First-principles data

rev-vdW-DF2 in Quantum ESPRESSO on VASP's geometries run on bilayer of MoSSe (S-Mo-Se from the bottom) on MoSe2 midway between AbA BcB and AbA CaC stacking, anion positions in capital letters, lowest plane first, strained to remove the lattice mismatch (remark: not checked against measurements; sensitive to the choice of valence shells) finished: relative stacking energy (AbA BcB set to zero) = 18.91 meV per unit cell